Computed values

When ZrTi2Se3H3I3 [Cm] is calculated with MS-B86bl, the reciprocal of the direction-averaged inverse hole effective mass is 0.968 m_e.
We ran DFT-PBEsol on Ga4N3Sb [Pm] (remark: without LO-TO splitting) and found that its top zone-centre optical mode is 710 cm-1.
We ran DFT-HSE06 on Ag2Rh3Sb [P-3m1] and found that its computed bandgap is 0.00 eV.
When Ir4P4STe3 [R3] ((0001) biaxial strain, ε = -3%) is calculated with DFT-PBEsol, the atomic volume is 16.8 Å3/atom.